## chalcopyrite MgGeP2, germanium-site niobium, 1 out of 8
PBEsol+SOC results
total spin moment ms of the cell: 0.997 μB
maximum site-projected spin moment: 0.517 μB
highest atom-resolved orbital moment mL in absolute value: 0.020 μB

## tetragonal intermetallic RuRh2Pt (P4mm), (110) facet, 5.7-Å-thick slab
MACE-MPA-0 (machine-learned potential) results
E_surf: 2.42 J/m2